{"formula": "ullmannite-type PdSbSe", "xc": "r²SCAN", "electrons per atom (filled shells, Pd 4d)": 9.1, "band centre from the Fermi level (filled shells, Pd 4d) [eV]": -3.60, "electrons per atom (filled shells, Sb 5s)": 1.8, "band centre from the Fermi level (filled shells, Sb 5s) [eV]": -9.39, "electrons per atom (filled shells, Sb 5p)": 2.9, "band centre from the Fermi level (filled shells, Sb 5p) [eV]": -3.73}
{"formula": "IrTeSe2", "sg": "P1", "xc": "r²SCAN", "electrons per atom (filled shells, Ir 5d)": 7.8, "band centre from the Fermi level (filled shells, Ir 5d) [eV]": -3.22, "electrons per atom (filled shells, Te 5s)": 1.9, "band centre from the Fermi level (filled shells, Te 5s) [eV]": -11.92, "electrons per atom (filled shells, Te 5p)": 3.9, "band centre from the Fermi level (filled shells, Te 5p) [eV]": -3.92}
{"formula": "CuPS3Tl", "sg": "P2_1/c, monoclinic", "xc": "r²SCAN", "electrons per atom (filled shells, Tl 6s)": 1.9, "band centre from the valence band top (filled shells, Tl 6s) [eV]": -4.40, "electrons per atom (filled shells, Tl 6p)": 0.9, "electrons per atom (filled shells, Cu 3d)": 9.7, "band centre from the valence band top (filled shells, Cu 3d) [eV]": -1.37, "electrons per atom (filled shells, P 3p)": 2.9}
{"formula": "Tl2MgMnBr6", "sg": "P21/c", "xc": "r²SCAN+U+rVV10", "electrons per atom (filled shells, Tl 6s)": 2.0, "band centre from the valence band top (filled shells, Tl 6s) [eV]": -3.27, "electrons per atom (filled shells, Tl 6p)": 0.8, "electrons per atom (filled shells, Mn 3d)": 5.2, "band centre from the valence band top (filled shells, Mn 3d) [eV]": -3.36, "electrons per atom (filled shells, Br 4p)": 5.6}
{"formula": "Mg4RuPtGe2", "sg": "P-6m2", "xc": "r²SCAN", "electrons per atom (filled shells, Ru 4d)": 7.9, "band centre from the Fermi level (filled shells, Ru 4d) [eV]": -1.90, "electrons per atom (filled shells, Pt 5d)": 9.2, "band centre from the Fermi level (filled shells, Pt 5d) [eV]": -4.16, "electrons per atom (filled shells, Ge 4s)": 1.6, "band centre from the Fermi level (filled shells, Ge 4s) [eV]": -9.14}
{"formula": "GaGeMg2Sr", "sg": "I4mm, tetragonal", "xc": "r²SCAN", "electrons per atom (filled shells, Ga 4s)": 1.5, "band centre from the Fermi level (filled shells, Ga 4s) [eV]": -6.37, "electrons per atom (filled shells, Ga 4p)": 3.3, "band centre from the Fermi level (filled shells, Ga 4p) [eV]": -2.02, "electrons per atom (filled shells, Ge 4s)": 1.6, "band centre from the Fermi level (filled shells, Ge 4s) [eV]": -8.60}
{"formula": "PdAsO4", "sg": "C2/c", "xc": "r²SCAN", "electrons per atom (filled shells, O 2p)": 4.9, "band centre from the valence band top (filled shells, O 2p) [eV]": -3.23}
{"formula": "FeO12Sb4", "sg": "P1, triclinic", "xc": "r²SCAN+U", "electrons per atom (filled shells, Fe 3d)": 5.7, "band centre from the valence band top (filled shells, Fe 3d) [eV]": -5.43, "electrons per atom (filled shells, Sb 5s)": 0.7, "band centre from the valence band top (filled shells, Sb 5s) [eV]": -8.27, "electrons per atom (filled shells, Sb 5p)": 1.1, "band centre from the valence band top (filled shells, Sb 5p) [eV]": -4.85}